Crystal; Symmetry; System; Functional; Remark; Result
wurtzite ZnO; P63mc; Cu migration by the vacancy mechanism, path: the lowest for long-range travel within one plane, on Zn's site, paired with a vacancy of Zn, charge -2; r2SCAN meta-GGA; not checked against measurements; migration energy barrier 1.10 eV
CH₃CH(CH₃)NCHCH₃ adsorbate on CoSi₂(111), Si-terminated; -; -; detailed balance with unit sticking on optB88-vdW//rev-vdW-DF2; the same calculation in rev-vdW-DF2 missed its lab check on binding energies; "log10 of the desorption rate constant in s⁻¹ at 200 °C 6.5; log10 of the desorption rate constant in s⁻¹ at 300 °C 8.7; log10 of the desorption rate constant in s⁻¹ at 400 °C 10.2"
Ru vacancy in a stack of amorphous HfO2 between Ru(0001) electrodes; -; depth in electrode 4.2 Å (from interface 1), coordination 12 Ru, sheet density 10.5×10¹³ cm⁻²; r2SCAN meta-GGA; one site in one model; nearest Ru-Ru distance spanning the vacancy 2.56 Å
gas-phase reaction Sb(NiPr2)3 → SbH(NiPr2)2 + iPrN=CMe2; -; -; r²SCAN-D4//PBE0-D3(BJ); not checked against measurements; one-step enthalpy of the transition state relative to the reactants at 298 K 195.8 kJ/mol
S diffusion along the coincidence interface of Cu(111) with β-Si3N4(0001); -; commensurate 9:1 interface supercell, rotated 0°, Si₃N₄ strained -0.3%/-0.3%; RPBE; "the same calculation in r2SCAN missed its lab check; an idealized interface; may depend on the cell's width"; "[1̄01] diffusion activation energy, migration plus any defect formation 1.29 eV; [12̄1] diffusion activation energy, migration plus any defect formation 1.29 eV; activation energy difference relative to bulk diffusion, along the easiest direction 0.00 eV; activation energy of the triple product sδD_gb minus that of bulk diffusion (easiest direction) -1.06 eV"
Nb1 Ni1 Si1; Pnma; crystal structure from r2SCAN, cell edges b, a, c in order of increasing length; LAK + Boltzmann transport with a constant relaxation time; "the same calculation in r2SCAN missed its lab check on Hall coefficients for a constant mean free path; a component's sign depends on the scattering that is assumed"; "ordinary low-field Hall coefficient RH for B ∥ a at 295 K (negative for electrons) -6.28 ×10⁻¹⁰ m³/C; ordinary low-field Hall coefficient RH for B ∥ b at 295 K (negative for electrons) -2.94 ×10⁻¹⁰ m³/C; low-field ordinary Hall coefficient RH at 295 K for B ∥ c -5.59 ×10⁻¹⁰ m³/C; orientation-averaged normal Hall coefficient at 295 K (low field, negative for n-type conduction) -4.94 ×10⁻¹⁰ m³/C"
H₂O₂ oxidation of the Ge–Ge linkage of GeH(GeH₃)F-GeH₃ (a molecular model of germanium) in water; -; extra explicit H2O: 3, etchant: 1 mol/L, reaction type: multistep oxidation; ωB97M-V/C-PCM//B3LYP-D4; "this method missed its lab check; in ωB97M-V/SMD it lies below a neighboring minimum, so is no barrier from that side"; ΔG_TS1 vs. isolated reactants (Ge–O bond making plus 2 H transfers, T = 25 °C) 77.7 kJ/mol
Al; Fm-3m; cleavage through a sheet of Zn on Al sites in the (111) plane, 3.63 Zn per nm² or 1 per 4 primitive cells of the plane, neutral cell, cut between atomic planes 2.30 Å apart; r²SCAN+rVV10 on r²SCAN geometries; not checked against measurements; "change in the work of rigid separation from the pure host value, per zinc atom -0.07 eV; σ_max of the rigid traction–separation curve (estimated at the r²SCAN peak position) 13.7 GPa; relative change in cohesive strength vs. the pure crystal (estimated at the r2SCAN peak-stress separation) -2.1 %"
BCl₃ + bare rutile SnO₂(110) system; -; undissociated, 0.78 molecules/nm²; ωB97M-V//r²SCAN+rVV10; "not checked against measurements; depends on the slab's thickness; at best metastable, as a reacted form is lower in r2SCAN+rVV10"; electronic adsorption energy ΔE_ads, exothermic negative -1.20 eV
NiAl(110) (clean surface); -; "surface Al atom (bonded to 6 Ni and 3 Al, and to F of the adsorbate; 0.1 Å above the adsorbate-free surface's top heavy atom) beside reacted WF6 (split into F5W (on Al and Ni) and F (on Al)), coverage 1.08 × 10¹⁴ cm⁻²"; r²SCAN ΔSCF on r²SCAN+rVV10 geometries; "its lab check passed, but had no case like this; its calibration, in a metal, may not carry over; other products may be lower"; BE(Al 2p3/2) relative to the Fermi edge with single-line experimental calibration 72.93 eV
clean (0001) surface of cobalt; -; "reaction Ru(tmm)(CO)3 → C7H5O3Ru* + H* (by C-H scission; Ru(tmm)(CO)3 = tricarbonyl(trimethylenemethane)ruthenium), surface cell area 0.84 nm²"; r²SCAN+rVV10; -; "Bader atomic charge of the C atom taking part in the reaction, at the transition state -0.41 e; Bader atomic charge of the H atom taking part in the reaction, at the transition state -0.09 e"
clean (100)-oriented TiN surface; -; "reaction Ru(EtCp)2 → C14H17Ru* + H* (by C-H scission, on the surface's metal atoms; Ru(EtCp)2 = bis(ethylcyclopentadienyl)ruthenium) at a full inhibitor layer of methanethiol (bound by MeSH → CH3S* + ½ H2; 6.2 per nm²), less one molecule per cell,, 1.78 nm² supercell, gas pressure 10 Pa"; transition-state theory on r²SCAN+rVV10; "not checked against measurements; a higher saddle may lie on the way; assumes that the H is carried off; with estimated vibrations"; "log10(net TOF / s⁻¹) at 150 °C, without competing reactions -23.3; log10(net TOF / s⁻¹) at 250 °C, without competing reactions -19.0; log10(net TOF / s⁻¹) at 350 °C, without competing reactions -16.1"